Computed values

r²SCAN-D4/SMD//B3LYP-D4 with no outer waters predicts that the uptake of C$_6$H$_4$O$_2$²⁻ by [Al(C$_6$H$_4$O$_2$)$_2$(H$_2$O)$_2$]⁻ in aqueous solution, yielding [Al(C$_6$H$_4$O$_2$)$_3$]³⁻ + 2 H$_2$O (ligand, in any protonation state: catecholate) (remark: the same calculation in ωB97M-V/SMD missed its lab check; the method's mean absolute error on like measurements is 10.1 log units) has a log10 of the stability constant at 25 °C of 20.8.
DLPNO-CCSD(T)/CBS//B3LYP-D4 plus ωB97M-V/SMD solvation with no outer waters gives the formation of [Ag(C$_2$H$_8$N$_2$)$_2$]⁺ from [Ag(C$_2$H$_8$N$_2$)(H$_2$O)$_2$]⁺ and C$_2$H$_8$N$_2$ in water with loss of 2 H$_2$O (ligand, in any protonation state: ethylenediamine) (remark: the same calculation in ωB97M-V/SMD missed its lab check; the method's mean absolute error on like measurements is 9.5 log units) a log10 of the stability constant at 25 °C of 7.7.
ωB97M-V/C-PCM//B3LYP-D4 with no outer waters predicts that I⁻ binding to [CuI(H$_2$O)$_4$]⁺ in water (giving [CuI$_2$(H$_2$O)$_3$] + H$_2$O) (remark: the same calculation in ωB97M-V/SMD missed its lab check) has a log10 of the stability constant at 25 °C of 4.9.
ωB97M-V/SMD//B3LYP-D4 with 12 explicit outer waters predicts that the reaction [Au(C$_2$H$_8$N$_2$)(H$_2$O)$_2$]³⁺ + C$_2$H$_8$N$_2$ ⇌ [Au(C$_2$H$_8$N$_2$)$_2$]³⁺ + 2 H$_2$O in aqueous solution (ligand, in any protonation state: ethylenediamine) (remark: this method missed its lab check; the method's mean absolute error on like measurements is 2.5 log units; a structure keeps a stray imaginary mode) has a log10 of the stability constant at 25 °C of 26.7 and a standard Gibbs energy of reaction (Δ$_r$G°) at 25 °C of -152.4 kJ mol⁻¹.
r²SCAN-D4/SMD//B3LYP-D4 with 12 explicit outer waters predicts that the ligand substitution [Fe(H$_2$O)$_6$]³⁺ + C$_6$H$_8$N$_3$O$_2$⁻ → [Fe(C$_6$H$_9$N$_3$O$_2$)(OH)(H$_2$O)$_3$]²⁺ + 2 H$_2$O in water (ligand, in any protonation state: L-histidinate) (remark: the same calculation in ωB97M-V/SMD missed its lab check; the method's mean absolute error on like measurements is 2.9 log units) has a log10 of the stability constant at 25 °C of 13.4.
ωB97M-V/SMD//B3LYP-D4 with 12 explicit outer waters plus a DLPNO-CCSD(T) correction found without them predicts that the formation of [Pt(NO$_3$)$_2$(H$_2$O)$_2$] from [Pt(NO$_3$)(H$_2$O)$_3$]⁺ and NO$_3$⁻ in aqueous solution with loss of H$_2$O (ligand, in any protonation state: nitrate) (remark: the same calculation in ωB97M-V/SMD missed its lab check; the method's mean absolute error on like measurements is 2.3 log units) has a log10 of the stability constant at 25 °C of -1.4.
ωB97M-V/SMD//B3LYP-D4 with 12 explicit outer waters predicts that the aqueous complexation of [Ir(H$_2$O)$_6$]³⁺ with the dianion C$_3$H$_2$O$_4$²⁻ yielding [Ir(C$_3$H$_2$O$_4$)(H$_2$O)$_4$]⁺ plus 2 H$_2$O (ligand, in any protonation state: malonate) (remark: this method missed its lab check; the method's mean absolute error on like measurements is 2.5 log units) has a log10 of the stability constant at 25 °C of 13.5 and a standard Gibbs energy of reaction (Δ$_r$G°) at 25 °C of -76.9 kJ mol⁻¹.
DLPNO-CCSD(T)/CBS//B3LYP-D4 plus ωB97M-V/SMD solvation with no outer waters predicts that the formation of [Pt(C$_2$H$_3$O$_2$)$_2$(H$_2$O)$_2$] from [Pt(C$_2$H$_3$O$_2$)(H$_2$O)$_3$]⁺ and C$_2$H$_3$O$_2$⁻ in aqueous solution with loss of H$_2$O (ligand, in any protonation state: acetate) (remark: the same calculation in ωB97M-V/SMD missed its lab check; the method's mean absolute error on like measurements is 9.5 log units) has a log10 of the stability constant at 25 °C of 12.4.
LC-ωPBE-D3(BJ)/SMD//B3LYP-D4 with no outer waters predicts that the ligand substitution reaction [Co(C$_3$H$_4$N$_2$)(H$_2$O)$_5$]³⁺ + C$_3$H$_4$N$_2$ → [Co(C$_3$H$_4$N$_2$)$_2$(H$_2$O)$_4$]³⁺ + H$_2$O in water (ligand, in any protonation state: imidazole) (remark: the same calculation in ωB97M-V/SMD missed its lab check; the method's mean absolute error on like measurements is 10.4 log units; a species may have a lower form) has a log10 of the stability constant at 25 °C of 12.5.
ωB97M-V/C-PCM//B3LYP-D4 with no outer waters predicts that the aqueous equilibrium [Ru(C2H3N3)(H2O)5]²⁺ + C2H3N3 ⇌ [Ru(C2H3N3)2(H2O)4]²⁺ + H2O (ligand, in any protonation state: 1,2,4-triazole) (remark: the same calculation in ωB97M-V/SMD missed its lab check) has a log10 of the stability constant at 25 °C of 7.7.
PBE0-D3(BJ)/SMD//B3LYP-D4 with no outer waters predicts that the formation of [Ru(NO$_3$)$_2$(H$_2$O)$_4$] from [Ru(NO$_3$)(H$_2$O)$_5$]⁺ and NO$_3$⁻ in aqueous solution with loss of H$_2$O (ligand, in any protonation state: nitrate) (remark: the same calculation in ωB97M-V/SMD missed its lab check; the method's mean absolute error on like measurements is 10.0 log units) has a log10 of the stability constant at 25 °C of 2.6.